DFT results

Q: What does r2SCAN give for orthorhombic AlCo4La in Cmmm?
A: The total magnetic moment per atom is 0.00 μB per atom.

Task: estimate the r2SCAN result for Mn2WAl in P4/mmm.
Answer: total magnetic moment per atom 0.00 μB per atom